DFT results

| formula | case | method | remark | core-level W 4f7/2 binding energy (from the Fermi level, calibrated to one measured line) [eV] | core-level W 4f7/2 binding-energy shift (relative to the substrate's own line) [eV] |
|---|---|---|---|---|---|
| adsorbate-free W (110) facet | surface W atom (bonded to 10 W, and to F and S of the adsorbate; 0.1 Å above the adsorbate-free surface's top heavy atom) beside reacted SF4 (split into S (on W) and 4 × F (on W)), coverage 0.88 × 10¹⁴ cm⁻² | RPBE ΔSCF on r²SCAN+rVV10 geometries | its lab check passed, but had no case like this; other products may be lower | 31.62 | 0.23 |